Computed values

monoclinic TiSi3O8 [P2/m, no. 10] by PW91 → atomic volume 8.7 Å³/atom
hexagonal ScZn2Te3Cl [P-6m2, no. 187] by PET-MAD-S 1.6 (machine-learned potential) → atomic volume 24.2 Å³/atom